Simulation summary

r²SCAN run on interstitial H in amorphous In-Sn-Zn oxide (In:Sn:Zn = 3:1:2), mean over O sites bonded to 3 In + 1 Sn (remark: a learned potential made the glass; not checked against measurements) finished: energy relative to the average O site (charge +1) = 0.29 eV
r²SCAN run on H at an interstitial site in amorphous In-W oxide (In:W = 14:1 at. ratio), average for O sites with 4 In nearest neighbors (remark: a learned potential made the glass; not checked against measurements) finished: energy relative to the average O site (charge +1) = 0.06 eV